{"formula": "monoclinic Mg2CdZn5O8", "sg": "Pm", "xc": "DFT-LDA", "remark": "doubtful: it includes the strain energy of another functional's geometry", "formation energy [eV/atom]": -1.9}
{"formula": "Rh2Si", "sg": "Pnma", "xc": "PET-OMAD-S (machine-learned potential)", "formation energy [eV/atom]": -0.8}
{"formula": "Na4H8InBO8Cl2", "sg": "P-4m2", "xc": "HSE", "formation energy [eV/atom]": -1.5}
{"formula": "rhombohedral NiPd7Al8", "sg": "R3", "xc": "GGA-PBEsol", "formation energy [eV/atom]": -0.9}
{"formula": "orthorhombic Co5PdHfGe4", "sg": "Amm2", "xc": "WC", "remark": "doubtful: it includes the strain energy of another functional's geometry", "formation energy [eV/atom]": -0.3}
{"formula": "hexagonal Ti6GeSi2", "sg": "P-62m", "xc": "GGA-PBEsol", "formation energy [eV/atom]": -0.7}
{"formula": "orthorhombic PdPt7Sn", "sg": "Imm2", "xc": "r²SCAN", "formation energy [eV/atom]": -0.2}
{"formula": "orthorhombic Ta3MoAsP3", "sg": "Amm2", "xc": "GGA-PBEsol", "formation energy [eV/atom]": -0.8}
{"formula": "tetragonal Na2GaBO4", "sg": "I-4", "xc": "r²SCAN", "formation energy [eV/atom]": -2.2}
{"formula": "tetragonal Ag2WSe4", "sg": "I-42m", "xc": "HSE", "remark": "doubtful: it includes the strain energy of another functional's geometry", "formation energy [eV/atom]": -0.3}
{"formula": "orthorhombic WAg", "sg": "Cmme", "xc": "r²SCAN", "formation energy [eV/atom]": 0.4}
{"formula": "Bi3GaS3Te3", "sg": "Pm", "xc": "vdW-DF3-opt2", "remark": "doubtful: it includes the strain energy of another functional's geometry", "formation energy [eV/atom]": -0.3}
{"formula": "monoclinic NbCr2Se2S4", "sg": "Cm", "xc": "rev-vdW-DF2", "formation energy [eV/atom]": -0.8}
{"formula": "orthorhombic SrZn", "sg": "Pnma", "xc": "HSE", "remark": "doubtful: it includes the strain energy of another functional's geometry", "formation energy [eV/atom]": -0.2}
{"formula": "tetragonal ScNbCo2", "sg": "P4/mmm", "xc": "GGA-PBEsol", "formation energy [eV/atom]": -0.2}
{"formula": "monoclinic CuAg3In4Te8", "sg": "Cm", "xc": "GGA-PBEsol", "formation energy [eV/atom]": -0.2}
{"formula": "orthorhombic BaMgAl2Si", "sg": "Imm2", "xc": "HSE", "remark": "doubtful: it includes the strain energy of another functional's geometry", "formation energy [eV/atom]": -0.3}
{"formula": "tetragonal Zn3Ga2Sn3N8", "sg": "P-4", "xc": "vdW-DF3-opt1", "formation energy [eV/atom]": -0.2}
{"formula": "monoclinic Cd8SeS3Te4", "sg": "Pm", "xc": "MS1", "remark": "doubtful: it includes the strain energy of another functional's geometry", "formation energy [eV/atom]": -0.5}
{"formula": "monoclinic Ba2CuAgF12", "sg": "C2/m", "xc": "SevenNet-l3i5 (machine-learned potential)", "remark": "doubtful", "formation energy [eV/atom]": -2.2}
{"formula": "rhombohedral Sc6IrO12", "sg": "R-3", "xc": "r²SCAN", "formation energy [eV/atom]": -3.2}
{"formula": "monoclinic Mg3Lu4Co2", "sg": "P2/m", "xc": "OFR2", "remark": "doubtful: it includes the strain energy of another functional's geometry", "formation energy [eV/atom]": -0.1}
{"formula": "cubic Ti6Rh7Al16", "sg": "Fm-3m", "xc": "GGA-PBEsol", "formation energy [eV/atom]": -0.7}
{"formula": "hexagonal HfZr2TiN4", "sg": "P-6m2", "xc": "r2SCAN+SOC", "remark": "doubtful: it includes the strain energy of another functional's geometry", "formation energy [eV/atom]": -1.8}
{"formula": "NaLiTiTeO6", "sg": "R3", "xc": "RPA@r2SCAN", "formation energy [eV/atom]": -2.1}
{"formula": "pyrochlore Lu2Zr2O7", "sg": "Fd-3m", "xc": "OFR2", "remark": "doubtful: it includes the strain energy of another functional's geometry", "formation energy [eV/atom]": -3.5}
{"formula": "Ti4N3", "sg": "R-3m", "xc": "GGA-PBEsol", "formation energy [eV/atom]": -1.7}
{"formula": "orthorhombic Pd4Sn", "sg": "Fdd2", "xc": "GGA-PBEsol", "formation energy [eV/atom]": -0.4}
{"formula": "tetragonal Sc2HfZr3Zn6", "sg": "I4mm", "xc": "r²SCAN", "formation energy [eV/atom]": -0.3}
{"formula": "hexagonal CaPd2Sn", "sg": "P63/mmc", "xc": "vdW-DF-C09", "remark": "doubtful: it includes the strain energy of another functional's geometry", "formation energy [eV/atom]": -0.7}
{"formula": "rhombohedral KBiSTe", "sg": "R3m", "xc": "SG4", "remark": "doubtful: it includes the strain energy of another functional's geometry", "formation energy [eV/atom]": -0.7}
{"formula": "YSc3Ni4", "sg": "R-3m", "xc": "PET-OMat-S (machine-learned potential)", "formation energy [eV/atom]": -0.5}